| crystal | symmetry | theory | result |
|---|---|---|---|
| NiTiN | P4/nmm | r²SCAN | largest local moment 0.48 μ_B; magnetization 0.00 T; absolute value of the spin polarization at E_F 0.0 %; E(lowest non-FM order) − E(FM) -10 meV per magnetic atom |
| tetragonal FeSbO₄ | #109 | r²SCAN | formation energy per atom -1.6 eV atom⁻¹ |